| Compound | Space group | Case | Method | Remark | Result |
|---|---|---|---|---|---|
| CaGe2O9Sn2 | #5 | - | PBEsol | doubtful | hole effective mass (harmonic mean over directions) 4.383 mₑ |
| Ca3MgO2S2 | #65 | - | r2SCAN | - | hole effective mass (harmonic mean over directions) 0.837 mₑ; G_Hill 52.44 GPa; modulus of elasticity (Hill average) 127.8 GPa; Poisson's ratio (Voigt–Reuss–Hill average) 0.218; polycrystalline longitudinal elastic wave velocity v_l 7.254 km/s; polycrystalline shear wave velocity 4.355 km/s |
| Ba2BiCaNa3Sb2 | #38 | - | PBEsol | - | hole effective mass (harmonic mean over directions) 0.242 mₑ; formation energy referenced to the P-62m phases of Na3Ba3Sb2Bi and Na3Ca3Sb2Bi 2.510 meV/atom |
| K2PdCdHgCl8 | Cm | - | PBEsol | - | hole effective mass (harmonic mean over directions) 2.741 mₑ |
| As2STe2 | #166 | isolated sheet, 1-layer slab | r2SCAN+D3(BJ) | - | hole effective mass (harmonic mean over directions) 0.378 mₑ |
| AlGa3Te10 | Cm | - | r2SCAN+rVV10 | doubtful | hole effective mass (harmonic mean over directions) 0.522 mₑ |
| boron monoselenide | #42 | isolated sheet, 1-layer slab | r2SCAN+D3(BJ) | - | hole effective mass (harmonic mean over directions) 0.213 mₑ |
| CsH6KPd | #216 | - | SCAN+rVV10 | doubtful | hole effective mass (harmonic mean over directions) 2.107 mₑ |